Calculated properties

Calculations on O7SrV3 [No. 59] with r²SCAN+U shifted to the HSE06 gap yield an onset of direct absorption at 1 per μm of 3.87 eV, a theoretical onset above band gap of 0.13 eV, an onset of direct absorption at 10 per μm of 6.43 eV, a direct absorption at 589 nm of 0.00 per μm and an efficiency of an ideal solar cell 0.5 μm thick by direct absorption of 0.1 %.
With r2SCAN meta-GGA, we obtain for CoNi5 [No. 187] an elastic constant (C11) of 386 GPa, an elastic constant (C12) of 161 GPa, an elastic constant (C13) of 121 GPa, an elastic constant (C33) of 392 GPa and an elastic constant (C44) of 67.5 GPa.
With r2SCAN meta-GGA, we obtain for Ba3LiO6Pt [No. 167] a site moments (Pt) of 0.32 μB and a site moments (O) of 0.09 μB.
With r2SCAN meta-GGA, we obtain for Tl2PbOsO6 [R-3] an electrons per atom (filled shells, Pb 6p) of 0.9, a band centre from the valence band top (filled shells, Pb 6p) of -4.45 eV, an electrons per atom (filled shells, Os 5d) of 4.7, a band centre from the valence band top (filled shells, Os 5d) of -6.12 eV, an electrons per atom (filled shells, O 2p) of 4.8 and a band centre from the valence band top (filled shells, O 2p) of -3.26 eV.